DFT results

| crystal | space group | system | theory | remark | result |
|---|---|---|---|---|---|
| a-SiO2 after densification | - | reaction Si-O + H2O → Si-OH + H-O of one molecule with one Si-O bond, at the bond with the lowest transition state found | r2SCAN on r2SCAN+rVV10 geometries | barely checked against measurements; the glass is a bond-switching model; probably about 0.2 eV too low, to judge by coupled cluster on molecules | energy barrier relative to the most stable pre-reaction complex at the bond 0.51 eV |
| R-stacked bilayer WS2 halfway between the AbA BcB and AbA CaC stackings | - | sites lettered from the bottom, anions in capitals | LDA | not checked against measurements | energy difference ΔE with respect to the AbA BcB stacking order 17.58 meV per unit cell; interlayer separation measured between the facing planes of atoms 3.079 Å |
| polar orthorhombic Pca21 phase of HfO2 in which aluminum replaces 6.25% of the cations, filling consecutive cation planes normal to c one at a time, and 1.56% of the oxygen atoms are removed for charge balance | - | stress-free, Hf30Al2O63 cell, single domain, axis 1 the long one and 3 along the polarization as counted from fluorite | r2SCAN+rVV10 | not checked against measurements | elastic stiffness C11 354 GPa; elastic stiffness C22 402 GPa; elastic stiffness C33 403 GPa; elastic stiffness C23 131 GPa; elastic stiffness C13 102 GPa; elastic stiffness C12 136 GPa |
| zinc-blende silicon carbide | - | H substituting for C (HC), charge +3, no free-carrier scattering, 1e20 defects/cm³ | HSE06 (partly with r2SCAN force constants) + T-matrix and Boltzmann transport | the same calculation in r2SCAN missed its lab check on dopants that give free carriers; the defect's scattering is probably a little low; from a small supercell, whose images affect the defect strongly; rough, as an atom is too loosely held to be harmonic | lattice thermal conductivity suppression (1 − κ_L/κ_L,0) at 300 K 66 %; excess thermal resistivity at 300 K 3.5 m K/kW |
| InGaZnO4 | P2/m | interstitial Ga, with its cations ordered, net spin 0 μB at charge +3 and 1 μB at charge +2, in a metastable form at charge +3 | HISS | the same atoms are lower as another defect; one charge is never the lowest (negative U); such barriers missed their lab check, and real ones can be far lower | classical barrier to hole trapping by the defect in charge state +2, from configuration-coordinate curves 0.96 eV |
| ZrO2, tetragonal, S.G. P42/nmc | - | clamped to the polar phase's (111) plane at -2% biaxial strain, in its own lowest orientation | r2SCAN+rVV10 | - | density ρ 6.140 g/cm^3; effective polar optical phonon frequency 213 cm-1 |
| the reaction CH3CH2CH2* → CH3CH2CH* + H* on Ni-terminated δ-Ni2Si(100) (axes b < a < c) | - | - | r2SCAN+rVV10//rev-vdW-DF2 | not checked against measurements | reaction energy with each species adsorbed separately 0.37 eV |
| rhombohedral LiTaO3 (lithium tantalate) | R3c, no. 161 | LiNbO3-type structure, in shear on (11-20) along [1-100], other stresses relaxed | r2SCAN | past the first instability in r2SCAN | strain perpendicular to the slip plane at a shear strain of 17.5% 2.5 %; strain perpendicular to the slip plane at a shear strain of 18.4% 2.8 %; strain perpendicular to the slip plane at a shear strain of 19.2% 3.1 %; strain perpendicular to the slip plane at a shear strain of 21% 4.3 % |
| hydrogen-terminated Si0.5Ge0.5(100) (2×1 reconstruction, one hydrogen atom at each end of every dimer) | - | band of the Si-H stretch of SiH bonded to two Ge and Si (one mode per cell) at the reacting site before the step Si-H* + MoO2Cl2 → Si-MoO2Cl* + HCl, 1.2 nm² cell | r2SCAN+rVV10 | not checked against measurements; this method's intensities are noisy on Si and Ge, and weak ones by twofold or more; one random arrangement of the alloy | infrared band strength per cell for out-of-plane polarisation 17 km/mol |
| amorphous In-Zn oxide (In:Zn = 1:1) | - | O atom (of a hydroxyl; neighbours Zn at 2.06 Å (which has 4 O), In at 2.28 Å (6 O), In at 2.29 Å (6 O); H at 0.972 Å; 0.97 Å from the defect) at interstitial H (charge +1; as a hydroxyl; nearest metals Zn at 2.5 Å, In at 2.6 Å, In at 2.6 Å, Zn at 2.6 Å and Zn at 2.9 Å), 1 eV broadening, energy scale calibrated to ZnO's measured peak | r2SCAN with a full core hole | such values missed their lab check; a learned potential made the glass; includes a lasting rearrangement of the glass | oxygen K-edge XAS onset (0.25 Mb cross-section threshold) 533.55 eV; intensity-weighted mean energy of the O K-edge absorption (528–548 eV) 539.16 eV; oxygen K-edge absorption peak energy (1st of 2 peaks) 535.5 eV; O K-edge photoabsorption peak location (no. 2 of 2) 538.9 eV |
| single O2 molecule in an interstitial position in amorphous 1:5 In-Zn oxide | - | at a site beside a void where it rests at charge -1 as a superoxide ion, with O bonded to Zn at 2.11 Å, Zn at 2.12 Å, and O bonded to Zn at 2.22 Å | r2SCAN | a learned potential made the glass; not checked against measurements, and a related check on crystals missed; one site in one model; in a larger cell the conduction band may take its electrons | E_CBM - E(-1/-2) -0.03 eV |
| gas-phase dissociative electron attachment e⁻ + MoF5(NHMe) → MoF5⁻ + NHMe | - | - | r2SCAN-D4//ωB97X-D3(BJ) | not checked against measurements | reaction threshold energy from thermochemistry at 0 K -0.49 eV |
| reaction Si2Cl6* → 2 SiCl3* on Si-terminated hexagonal MoSi2(10-11) | - | - | r2SCAN+rVV10//rev-vdW-DF2 | the same calculation in rev-vdW-DF2 missed its lab check; a lower path, on which other bonds change too, may exist; only an estimate, as no saddle converged | forward activation barrier from the adsorbed reactant 1.56 eV; saddle-point energy with respect to the gaseous reactant 1.00 eV |
| bare NiAl(110) surface | - | Cl atom (bonded to Al and 2 Ni of the surface) of reacted GaCl3 (split into Cl2Ga (on Al and Ni) and Cl (on Al and Ni)), coverage 1.08 per nm² | r2SCAN ΔSCF on r2SCAN+rVV10 geometries | its lab check passed, but had no case like this; other products may be lower | Cl 2p3/2 core-electron binding energy (CEBE) from E_F on a scale anchored to one measured line 198.90 eV |
| amorphous In-Ga-Zn-O (In:Ga:Zn = 3:1:2) | - | Zn atom (neighbours O at 1.95, 1.96, 1.98 and 2.14 Å; H at 1.73 Å; nearest metal Ga at 2.88 Å; 1.73 Å from the defect) at interstitial H (charge 0; as H on metal; nearest metals Zn at 1.7 Å, In at 2.6 Å, In at 2.7 Å, Zn at 3.0 Å and Ga at 3.0 Å) | LAK on r2SCAN geometries | a learned potential made the glass; the structure isn't a minimum in HSE06; the isotropic part lacks core polarization; this form is never the stable one in HSE06 | isotropic value of the ⁶⁷Zn hyperfine A tensor -51.1 MHz; smallest-magnitude principal value of the ⁶⁷Zn hyperfine tensor -25.4 MHz; ⁶⁷Zn HFC tensor principal value of intermediate magnitude -58.8 MHz; ⁶⁷Zn HFC tensor principal value of greatest magnitude -69.0 MHz |
| adsorbate-free Ir(111) | - | Cl atom (in Cl2Si; bonded to Si) of reacted SiHCl3 (split into Cl2Si (on Ir), H (on Ir) and Cl (on Ir)), coverage 0.98 per nm² | RPBE ΔSCF on r2SCAN+rVV10 geometries | its lab check passed, but had no case like this; other products may be lower | Cl 2p3/2 core-electron binding energy (CEBE) from E_F on a scale anchored to one measured line 199.11 eV |
| the gas-phase dissociative ionization e⁻ + HfCl(NMe2) → Hf(NMe2) + Cl⁺ + 2 e⁻ | - | - | ωB97M-V//ωB97X-D3(BJ) | not checked against measurements; the spin-orbit correction may lower a closed shell slightly too much | reaction threshold energy from thermochemistry at 0 K 18.22 eV |
| B-substituted SiGe (F-43m, 3.7% B occupancy on the Ge site, 8.7×10²⁰ cm⁻³) | - | ordered alloy, periodic array of neutral dopants, at the undoped r2SCAN lattice, no spin-orbit coupling | TASK on r2SCAN geometries | not checked against measurements | number of free holes per dopant atom 1 |
| one In atom on a free-standing trigonal-prismatic (1H) MoS2 monolayer lacking one S atom in the upper face and the S atom directly beneath it | - | where it lands | r2SCAN+rVV10 | this method missed its lab check | distance from the sheet's mid-plane 2.96 Å |
| initially clean α-MoO3(010) surface after adsorption of 7.0 HF molecules per nm² | - | 1.29 nm² cell | r2SCAN+rVV10 | a rebuilt layer, which a real surface needn't reach; from a provisional projection; the slab may be too thin | pre-modification ⟨ICOHP(Mo–O)⟩ over unbroken backbonds of outward-displaced surface Mo coordinated by 5 added F -9.18 eV; average ICOHP of the intact Mo–O back bonds after modification for a lifted surface Mo atom bonded to 5 added F -12.18 eV |
| amorphous hydrogenated silicon carbonitride (a-SiCN:H) containing 21 at.% hydrogen (Si46N32C26H28 model) | - | reaction Si-C + NH3 → Si-NH2 + H-C of one molecule with one Si-C bond, at one 1.92 Å bond picked for a low transition state, with the attacked Si bonded to 1 H, 1 N and 2 C, and the leaving C to 1 H and 3 Si at angles of 97°, 112° and 133° to the bond | r2SCAN+rVV10 | barely checked against measurements; the glass is a bond-switching model; this glass's gap and easiest reactions may be those of defects; probably about 0.2 eV too low, to judge by coupled cluster on molecules | barrier height ΔE‡ relative to the infinitely separated molecule and glass 0.57 eV; energy barrier relative to the most stable pre-reaction complex at the bond 1.08 eV |
| electron ionization of gaseous SnCl(NH2)2 with neutral loss of SnCl(NH2) to leave NH2⁺ and 2 free electrons | - | - | r2SCAN-D4//ωB97X-D3(BJ) | not checked against measurements | reaction threshold energy from thermochemistry at 0 K 12.31 eV |
| Sc-doped wurtzite AlN with Sc on 41.7% of cation sites, confined to alternate (0001) planes | - | stress-free, Al28Sc20N48 cell | HSE06 | - | v_L along c at constant D 8.68 km s⁻¹ |
| adsorbate-free Rh(111) | - | intact adsorbed MoO2Cl2, coverage 1.01 per nm² | r2SCAN on r2SCAN+rVV10 geometries | at best metastable, as a reacted form is lower | work function with the adsorbate present 5.75 eV |